## antifluorite K₂SnCl₆, ε_biax = +0.75% in the (001) plane
PBE results
energy relative to the unstrained cell: 0.072 meV/atom
mean in-plane stress, positive in tension: 0.121 GPa

## CoSO4 in Cmcm, spins ferromagnetic
PBE results
magnetic moment: 0.50 μB per atom